Simulation summary

Task: estimate the GGA-PBEsol result for a Se_As center (next to 1 Ga and 3 In) in InGaAlAs₃ [P3m1, #156] (1 in 12).
Answer: lattice constant a 4.129 Å, lattice constant c 10.13 Å, mean distance from the doped site to its 4 nearest neighbours 2.657 Å and change in volume per atom 1.293 %

Task: estimate the GGA-PBE result for the (112̄0) surface of AgBiPI [R3m, #160] (8.1 Å film).
Answer: electron affinity 4.14 eV

Q: What does r²SCAN give for GST-124 [R3m, #160]?
A: The calculated widest gap near the Fermi level is 0.345 eV and the calculated gap between filled and empty levels is 0.345 eV.

Task: estimate the SevenNet-l3i5 (machine-learned potential) result for GdY₂Fe₉ [R3m, #160].
Answer: bulk modulus 100 GPa

Task: estimate the PET-OMat-S (machine-learned potential) result for a Hᵢ× center in trigonal elemental selenium (27-atom cell, from the pure elements) (remark: doubtful: it includes the strain energy of another functional's geometry).
Answer: formation energy 0.92 eV

Q: What does LDA give for Nb2MoW3 [P3m1]?
A: The volume is 15.9 Å³/atom.

Q: What does PET-OMat-S (machine-learned potential) give for Co₃Ge₂SeS [R3m, #160]?
A: The bulk modulus is 100 GPa.

In experiments on bulk CdSnP2 (chalcopyrite, I-42d), the band gap is 1.17 eV (298 K, direct).
Task: estimate the GGA-PBEsol result for the (112̄0) surface of cadmium tin diphosphide [P3m1, #156] (4.1 Å film).
Answer: calculated smallest direct gap 1.695 eV

Q: What does r²SCAN give for the (0 0 1) surface of tin difluoride [P4₁2₁2, #92] (10.6 Å film) (remark: doubtful: it includes the strain energy of another functional's geometry)?
A: The surface energy is 0.15 J/m2.

Task: estimate the r²SCAN+rVV10 result for dilithium chromate [Cmcm, #63].
Answer: calculated widest gap near the Fermi level 2.769 eV and calculated gap between filled and empty levels 2.769 eV

Task: estimate the HSE06@PBE result for the (112̄0) surface of K₂Pb₂PSb [P3m1, #156] (6.7 Å film).
Answer: calculated band gap 0.78 eV

Q: What does LDA give for Hf₂TiSiO₈ [I4̄m2, #119] (remark: doubtful: it includes the strain energy of another functional's geometry)?
A: The formation energy is -3.59 eV/atom.

Task: estimate the PET-OMat-S (machine-learned potential) result for a neutral Co-on-W antisite in D019 WCo3 [P63/mmc] (24-atom cell, Co-rich).
Answer: formation energy 0.76 eV

Q: What does GGA-PBEsol give for a neutral O vacancy (site 2 of 5) in Pb2TiSnO6 [Amm2] (30-atom cell)?
A: The mean outward shift of the defect site's first shell of neighbours is -0.236 Å and the largest shift of a host atom is 0.642 Å.

Task: estimate the GGA-PBEsol result for the (112̄0) surface of lithium aluminum disulfide [P3m1, #156] (9.4 Å film).
Answer: mean distance to the nearest neighbour 2.234 Å, distance between the film's outermost nuclei 8.498 Å and shortest distance between two atoms 2.108 Å

Task: estimate the PET-OMat-S (machine-learned potential) result for the (1 0 0) surface of Zn₃Ge [I4/mmm, #139] (6.0 Å film).
Answer: surface energy 0.60 J/m2